DFT results

MgPbSe2 (space group P3m1) (at p = 2 GPa) was studied in DFT (r2SCAN), where its me* equals 0.43 mₑ. CGeLi4O6 (space group C2) (at p = 8 GPa) was studied in DFT (r2SCAN), where its change in cell volume equals -9.652 %. PrSbTe (space group P4/nmm) was studied in DFT (PBE), where its calculated E_gap equals 0.00 eV. Co6MoNb (space group P4/mmm) was studied in r2SCAN+rVV10, where its electronic DOS in a window of about ±0.2 eV centered on the Fermi energy equals 0.887 states/eV per atom.